With PW6B95-D3(BJ)//ωB97X-D3(BJ), we obtain for the ligand-exchange pathway from SiH2I2 + AlCl3 to SiHClI2 + AlHCl2 in the gas phase (remark: not checked against measurements; the saddle lies below the separated products) an activation enthalpy at 298 K relative to the separated reactants on the singlet surface of 51.0 kJ/mol.

Calculations on the gas-phase formation of SiH2ClN(CH3)2 and HCl from SiH2Cl2 and HN(CH3)2 by protonolysis with CCSD(T)//ωB97X-D3(BJ) (remark: the same calculation in ωB97M-V missed its lab check on activation energies; the saddle lies below the separated products) yield an activation enthalpy at 298 K relative to the separated reactants on the singlet surface of 2.0 kJ/mol.

With PBE0-D3(BJ)//ωB97M-V, we obtain for the gas-phase reaction Ir(thd)(cod) + H2 → IrH(cod) + Hthd (cod: 1,5-cyclooctadiene, thd: 2,2,6,6-tetramethyl-3,5-heptanedionato) (remark: not checked against measurements; the saddle lies below the separated products; oxidative addition wasn't searched) an enthalpy of activation at 298 K (one step, relative to separated reactants) of 101.3 kJ/mol.

With ωB97M(2)//PBE0-D3(BJ), we obtain for the gas-phase reaction Hf(NMe2)4 + NH3 → Hf(NH2)(NMe2)3 + HNMe2 (remark: not checked against measurements; the barrier from the reactants' complex may be much higher) an enthalpy of activation at 298 K (one step, relative to separated reactants) of 9.9 kJ/mol.

Calculations on the gas-phase oxidative addition of HCl to CuI to form CuHClI with ωB97M-V//ωB97X-D3(BJ) (remark: this method missed its lab check on activation energies) yield an activation enthalpy at 298 K relative to the separated reactants on the triplet surface of 249.6 kJ/mol.

With PBE0-D3(BJ)//ωB97X-D3(BJ), we obtain for the addition reaction MoO2F2 + BCl3 → MoO(BCl2O)ClF2 in the gas phase (remark: not checked against measurements; a lower saddle may exist) an activation enthalpy at 298 K relative to the separated reactants on the singlet surface of 12.8 kJ/mol.

Calculations on the gas-phase reaction PdCp(allyl) + H2O → PdCp(OH) + propene with r2SCAN-D4//PBE0-D3(BJ) (remark: not checked against measurements; the saddle lies below the separated products; the products need a change of spin; the barrier from the reactants' complex may be much higher) yield an enthalpy of activation at 298 K (one step, relative to separated reactants) of 75.7 kJ/mol.

Calculations on the gas-phase reaction Sc(OiPr)3 + H2O → Sc(OH)(OiPr)2 + iPrOH with ωB97M(2)//PBE0-D3(BJ) (remark: not checked against measurements; the saddle lies below the separated products; the reactants first form a complex; the barrier from the reactants' complex may be much higher) yield an enthalpy of activation at 298 K (one step, relative to separated reactants) of -73.7 kJ/mol.

Calculations on the gas-phase reaction Hf(N(CH3)2)3Cp + cyclo[CH2SiH2CH2SiH2] → Hf(CH2SiH2CH2SiH2N(CH3)2)(N(CH3)2)2Cp (second reactant: a molecular model of a carbosilane ring of two Si; surface modeled: a low-k organosilicate) with PW6B95-D3(BJ)//ωB97X-D3(BJ) (remark: not checked against measurements; another of the model's groups binds in the highest saddle, which may lie too low) yield an activation enthalpy at 298 K relative to the separated reactants on the singlet surface of 28.1 kJ/mol.

With PBE0-D3(BJ), we obtain for the gas-phase reaction TiCp(NMe2)3 + H2O → TiCp(NMe2)2(OH) + HNMe2 (remark: not checked against measurements; the barrier from the reactants' complex may be much higher) an enthalpy of activation at 298 K (one step, relative to separated reactants) of 21.9 kJ/mol and a S(TS) − ΣS(separated reactants) at 298 K and 1 bar, one step of -180 J/(mol K).

Calculations on the gas-phase reaction WO2I2 + NH3 → WO2I(NH2) + HI with CCSD(T)//PBE0-D3(BJ) (remark: not checked against measurements; the barrier from the reactants' complex may be much higher) yield an enthalpy of activation at 298 K (one step, relative to separated reactants) of 77.7 kJ/mol.

With ωB97M-V//PBE0-D3(BJ), we obtain for the gas-phase reaction Si(NMe2)3(NEtMe) → Si(NHMe)(NMe2)3 + C2H4 (remark: not checked against measurements) a ΔH‡_298K for a single step of 282.9 kJ/mol, an activation Gibbs energy ΔG‡ at 298 K and 1 bar for a single step of 285 kJ/mol, an activation Gibbs energy ΔG‡ at 500 K and 1 bar for a single step of 286 kJ/mol and an activation Gibbs energy ΔG‡ at 700 K and 1 bar for a single step of 287 kJ/mol.